| Formula | Space group | Functional | Remark | Energy of mixing from WO3 and WS3 in the Pm-3m structure [meV/atom] |
|---|---|---|---|---|
| W₂S₅O | I4/mmm | LDA | doubtful: the cell and its end members may not have kept one structure | 42.17 |